Simulation summary

formula & symmetry & case & functional & remark & result \\
\hline
Al2BaGe2 & Pnma, No. 62 & crystal structure from r2SCAN, cell edges b, a, c in order of increasing length & PBEsol + Boltzmann transport with a constant relaxation time & the same calculation in r2SCAN missed its lab check on Hall coefficients for a constant mean free path; the mean Hall coefficient's sign depends on the scattering that is assumed; so anisotropic that a polycrystal's value can lie far from the mean & ordinary weak-field Hall coefficient at 295 K (negative if electron-like) (field along a) -23.7 ×10⁻¹⁰ m³/C; ordinary weak-field Hall coefficient at 295 K (negative if electron-like) (field along b) 8.97 ×10⁻¹⁰ m³/C; ordinary weak-field Hall coefficient at 295 K (negative if electron-like) (field along c) 5.91 ×10⁻¹⁰ m³/C; ordinary weak-field Hall coefficient at 295 K (negative if electron-like) (averaged over directions) -2.94 ×10⁻¹⁰ m³/C \\
InSb & F-43m, No. 216 & intrinsic stacking fault (ISF) on (111), ε_⊥ = −3% (tension positive), energies as enthalpies at the resulting constant normal stress & HSE06 on r2SCAN geometries & the cell has little or no gap & step in an electron's potential energy across the fault (going towards the cation face) 0.004 eV \\
4H-SiC & P63mc & As on Si's site, on the 2a site with 4 C neighbours at a mean 1.88 Å, in the growth that favours it most, with chemical potentials relative to the elements of 0 eV for As and -0.59 eV for Si & r2SCAN with HSE06 band edges & not checked against measurements & formation energy with Fermi level at valence band top (charge +1) 0.15 eV; formation energy with Fermi level in mid gap 1.72 eV \\
Mo on Ta's site in amorphous TaN & - & mean over sites & PBEsol on r2SCAN geometries & not checked against measurements; a learned potential made the glass; other atoms move most in some hops; some hops don't start from their lowest state; the electronic state varies in some hops; some hops differ from the host atom's; sites were chosen for an easy hop of the host's atom & activation energy of the vacancy hop relative to Ta's own (barrier difference less binding) -0.19 eV \\